Q: What does PBEsol give for 21R-silicon carbide (space group No. 160)?
A: The lattice constant a is 3.081 Å, the lattice constant c is 52.89 Å, the density is 3.216 g/cm³ and the mean distance to the nearest neighbour is 1.886 Å.
Experimentally, it has a = 3.073, c = 52.78 Å (21R). Experimentally, SiC (moissanite (hexagonal), P63mc) has a density of 3.2 g/cm³.

Task: estimate the PBEsol result for Al₂Au (space group No. 225) (at the lattice parameters of Al₂Cu) (remark: without LO-TO splitting).
Answer: highest zone-center phonon 345 cm⁻¹

Task: estimate the PBE result for ordered PbZr₀.₅Ti₀.₅O₃ (space group No. 123).
Answer: volume 13.5 Å³ per atom

Q: What does LDA give for ordered In₀.₇₅Ga₀.₂₅Sb₀.₂₅P₀.₇₅ (space group No. 160) (-0.5% isotropic strain within the (0001) plane) (remark: without LO-TO splitting)?
A: The highest zone-center phonon is 317 cm⁻¹.